| Formula | Symmetry | Case | Method | Remark | Result |
|---|---|---|---|---|---|
| wurtzite AlN | - | antimony-on-nitrogen substitution, charge -1, spin 1/2, about Cs symmetry, nucleus: Al with 4 N at 1.86 to 1.90 Å, 4.92 Å from the atom with the most spin, mean of 2 alike | DFT-HSE06 | the sign means little, as η is near 1 | aluminum-27 nuclear quadrupole coupling eQV_zz/h -2.41 MHz; asymmetry parameter of the electric-field-gradient (EFG) tensor 0.99 |
| alpha-Al2O3 | R-3c | interstitial Ir, charge -2, spin 1/2, about C1 symmetry, nucleus: Al with 5 O at 1.80 to 2.20 Å, 2.29 Å from the atom with the most spin | r2SCAN on HSE06 geometries | a lower, rearranged state exists | aluminum-27 nuclear quadrupole coupling eQV_zz/h -15.5 MHz; site spin magnetisation (Voronoi-cell integration) 0.017 electrons |